Calculations on an F atom (bonded to C; F-C 1.35 Å; one of 4 alike) of intact adsorbed hexafluorobutadiene on bare Rh(111) (coverage 1.01 per nm²) with r²SCAN on r²SCAN+rVV10 geometries yield a Bader charge on F in the ground state of -0.65 e, a QTAIM charge of F in the presence of the core hole, including the hole's charge of 0.03 e, a core-hole-induced increase in the adsorbate's Bader electron count (overestimates CT) of 0.73 and a difference between the highest and lowest initial-state F 1s shifts of like atoms of 0.28 eV.

Calculations on an F atom (in F4W; bonded to W; F-W 1.83 Å) of reacted WF6 (split into F4W (on Al and N) and 2 × F (on Al)) on bare (10$\bar{1}$0) face of AlN (coverage 1.08 × 10¹⁴ cm⁻²) with r²SCAN on r²SCAN+rVV10 geometries (remark: other products may be lower) yield a Bader charge on F in the ground state of -0.56 e, a QTAIM charge of F in the presence of the core hole, including the hole's charge of 0.05 e and a core-hole-induced increase in the adsorbate's Bader electron count (overestimates CT) of 0.42.

Calculations on a surface F atom (bonded to Si, and to Hf of the adsorbate; level with the adsorbate-free surface's top heavy atom) beside intact adsorbed HfCl4 on F/Si(100)-(2×1) (1 ML, one F per dimer atom) (coverage 0.85 × 10¹⁴ cm⁻²) with r²SCAN on r²SCAN+rVV10 geometries (remark: at best metastable, as a reacted form is lower) yield a Bader charge on F in the ground state of -0.88 e and a QTAIM charge of F in the presence of the core hole, including the hole's charge of -0.10 e.

With r²SCAN on r²SCAN+rVV10 geometries, we obtain for an F atom (in F5W; bonded to W, and to 2 Hf of the surface) of reacted WF6 (split into F5OW (with O from the slab, on Hf) and F (on Hf)) on pristine monoclinic HfO$_{2}$(001) (coverage 0.95 × 10¹⁴ cm⁻²) (remark: the surface is metastable, as it has a lower form; other products may be lower) a Bader charge on F in the ground state of -0.73 e, a QTAIM charge of F in the presence of the core hole, including the hole's charge of -0.03 e and a core-hole-induced increase in the adsorbate's Bader electron count (overestimates CT) of 0.23.